Au3RhTiHf (P4mm, No. 99)
functional: GGA-PBEsol
V/N: 16.8 Å³ per atom